According to PET-OMat-S (machine-learned potential), Cs1 P1 Rb1 Sb1 Zn2 (P3m1, no. 156) (m/n superlattice, m = 1, n = 1) has a ΔE<sub>f</sub> of -0.34 eV/atom. At the HSE06 level, Al2SSe2 (I41md) shows a ΔE<sub>f</sub> of -1.04 eV/atom.